DFT results

Task: estimate the r²SCAN+rVV10 result for HF on clean CoSi2(111) with a Si-Co-Si trilayer termination (undissociated, 0.91 molecules/nm²).
Answer: shortest adsorbate-surface H(ads)···Co(surf) contact (non-bonded) 2.56 Å and maximum adsorption-induced F–H bond length change 0.015 Å

Task: estimate the transition-state theory on HSE06-D3(BJ)//r²SCAN+rVV10 with a ωB97M-V cluster correction result for the reaction H2O(g) → OH* + H* (dissociative adsorption) at the two atoms of one dimer (bare Ge and bare Ge) on otherwise hydrogen-covered germanium (001)-(2×1) surface (surface cell area 2.56 nm²) (remark: r2SCAN+rVV10 missed its lab check on barriers).
Answer: common logarithm of the barrier-crossing frequency per free site, in s⁻¹, from the gas at 1 Torr and 300 °C 0.1, common logarithm of the barrier-crossing frequency per free site, in s⁻¹, from the gas at 1 Torr and 400 °C 0.4, common logarithm of the barrier-crossing frequency per free site, in s⁻¹, from the gas at 1 Torr and 500 °C 0.7, log10 k (s⁻¹) for barrier crossing from the adsorbed state, 300 °C 5.1, log10 k (s⁻¹) for barrier crossing from the adsorbed state, 400 °C 6.1 and log10 k (s⁻¹) for barrier crossing from the adsorbed state, 500 °C 6.9

Q: What does DD-RSH-CAM give for boron replacing oxygen (BO) in corundum (alumina) (remark: the host's gap may be too wide)?
A: The trap level Et − Ev (-2/-3) is 8.83 eV and the trap depth Ec − Et (-2/-3) is 1.15 eV.

Task: estimate the B2GP-PLYP-D3(BJ)//ωB97X-D3(BJ) result for the gas-phase dissociative ionization e⁻ + GaCpMe → GaMe + Cp⁺ + 2 e⁻ (remark: not checked against measurements).
Answer: thermochemical onset at 0 K 9.51 eV

Q: What does r²SCAN+rVV10 give for a single B adatom on Mo(110)?
A: The d_min(adatom–Mo) at the lowest-energy adsorption site is 2.08 Å, the vertical adatom height in the most favourable adsorption site, referenced to the clean surface's outermost atom is 1.25 Å, the net Bader charge at the lowest-energy adsorption site is -0.75 e and the abs(ms) of the adatom from Hirshfeld partitioning, lowest-energy adsorption site is 0.00 Bohr magnetons.

Q: What does PBE0-D3(BJ)//ωB97X-D3(BJ) give for the gas-phase dissociation CH3F → CH2F + H (remark: not checked against measurements)?
A: The energy required to break the bond at T = 0 K is 4.12 eV.

Q: What does rev-vdW-DF2 give for BI3 adsorbed on the bare (111) facet of Cu (undissociated, 1.14 molecules/nm²) (remark: the same calculation in r2SCAN+rVV10 missed its lab check; at best metastable, as a reacted form is lower in r2SCAN+rVV10)?
A: The adsorption energy, negative when adsorption is favourable is -1.91 eV.

Q: What does r2SCAN meta-GGA give for layered hexagonal (held flat) AlN with Mg on 16.7% of the cation sites and Ta on 8.33% of the cation sites (clamped to the wurtzite phase's (0001) plane at +1% biaxial strain, one quasi-random Al36Mg8Ta4N48 cell) (remark: not checked against measurements)?
A: The energy above the wurtzite film is 255.2 meV per formula unit.

Q: What does RPBE-D3//r²SCAN+rVV10 give for EtSH adsorbed on 4H-SiC(0001), with one OH on each top Si atom (undissociated, 1.02 molecules/nm²) (remark: not checked against measurements; an idealized termination)?
A: The adsorption energy, negative when adsorption is favourable is -0.35 eV.

Q: What does PBEsol ΔSCF on r²SCAN+rVV10 geometries give for a surface Si atom (bonded to 4 Ni and Si, and to C of the adsorbate; 0.1 Å above the adsorbate-free surface's top heavy atom; one of 2 alike) beside intact adsorbed pyridine on clean NiSi(010) (Pnma setting, b the shortest axis) (θ = 0.89 nm⁻²) (remark: its lab check passed, but had no case like this; the thin slab distorts; the surface is metastable, as it has a lower form)?
A: The Si 2p3/2 core-level binding energy relative to EF (calibrated against one experimental peak) is 99.62 eV and the Si 2p3/2 relative binding energy (substrate line set to zero) is -0.14 eV.

Q: What does B3LYP-D4/C-PCM give for the intermediate in the aqueous oxidation of the Si-Si bond of Si(OH)-Si under the dimer of a nine-atom cage cut from Si(100) and capped with H (a cluster model of silicon) by peracetic acid (3 further explicit waters, etchant at 1 mol/L, multistep oxidation; at this point: adduct)?
A: The r(Si–Si_leaving) is 2.400 Å.

Task: estimate the r²SCAN+rVV10 result for an α-In2Se3-type monolayer of In2Se3 (at -1% biaxial strain, uniform polarization reversal at fixed lattice, starting with the fourfold metal below and sixfold above, s is the path length over all atoms) (remark: not checked against measurements).
Answer: energy relative to the start at s = 0.27 Å 3.3 meV per 5-atom cell, energy relative to the start at s = 0.55 Å 11.3 meV per 5-atom cell, energy relative to the start at s = 0.76 Å 18.1 meV per 5-atom cell, energy relative to the start at s = 1.01 Å 25.0 meV per 5-atom cell, energy relative to the start at s = 1.25 Å 28.0 meV per 5-atom cell and energy relative to the start at s = 1.58 Å 23.1 meV per 5-atom cell

Task: estimate the HSE06-D3//r²SCAN+rVV10 result for HNEt2 adsorbed on hydroxylated monoclinic ZrO2(-111), with 4.5 bridging OH per nm² (undissociated, 0.75 molecules/nm²) (remark: not checked against measurements).
Answer: adsorption energy, negative when adsorption is favourable -1.40 eV

Q: What does ωB97M-V//ωB97X-D3(BJ) give for the electron-induced heterolytic cleavage PH2F → PH2⁺ + F⁻ in the gas phase (remark: not checked against measurements)?
A: The thermochemical onset at 0 K is 11.14 eV.

Task: estimate the ωB97M-V/SMD//B3LYP-D4 result for the aqueous oxidation of the Ge-Sn bond of GeH2(OH)-SnH3 (a cluster model of GeSn) by H2O2 (3 further explicit waters, etchant at 1 mol/L, one-step oxidation) (remark: this method missed its lab check; B3LYP-D4 and ωB97M-V disagree, so the saddle may be misplaced; probably too high, as this functional overestimates saddles with a long O-O bond).
Answer: gas-phase electronic contribution to the activation free energy at 25 °C 31.6 kJ/mol, solvation part of ΔG_act (continuum model, T = 25 °C) 67.9 kJ/mol, vibrational zero-point term in the activation Gibbs energy at T = 25 °C 0.4 kJ/mol, thermal enthalpy part of the Gibbs energy barrier at 25 °C -1.0 kJ/mol and contribution of the entropy of activation to ΔG‡ at 25 °C (−TΔS‡) 54.2 kJ/mol

Task: estimate the HSE06 (relaxed in HSE06) result for H_i defect in amorphous In-Ga-Zn oxide, cation ratio In:Ga:Zn = 1:4:1 (averaged over sites, EF = CBM, ½H2 reference) (remark: a learned potential made the glass; not checked against measurements; some of its traps are shallow in r2SCAN, and may ionise in a larger cell).
Answer: defect formation energy E^f[X^q] for q = -1 0.35 eV